LuNaO2 [I41/amd, no. 141] by HSE06+BSE -> refractive index at 589 nm including excitonic effects 2.008
CaMnWO6 [P312] by vdW-DF-C09 (remark: doubtful: it includes the strain energy of another functional's geometry) -> formation energy from the elements -2.54 eV/atom
AlAg6Ti [Pmm2, no. 25] by DFT-PBEsol -> reflectance R at λ = 589 nm 65.82 %, extinction coefficient κ (λ = 589 nm) 4.583, extinction coefficient κ (λ = 193 nm) 1.719
Zn6Zr3HfSc2 [I4mm, no. 107], -2% biaxial strain in the (001) plane by r²SCAN+SOC -> D(E) averaged from about 0.4 eV below to about 0.4 eV above EF 0.678 states/eV per atom